Simulation summary

1. RuO adsorbed on Ru(0001): rev-vdW-DF2 shortest bond from adsorbate Ru to surface Ru 2.43 Å, Ru-O bond length within the adsorbate 1.69 Å